Simulation summary

- CaLu2HfSe6 [Cmcm]: r2SCAN meta-GGA G-modulus 23 GPa, elastic modulus 57 GPa
- NaPt$_2$Al intermetallic [P4/mmm, no. 123]: r²SCAN+rVV10 G-modulus 53 GPa, elastic modulus 137 GPa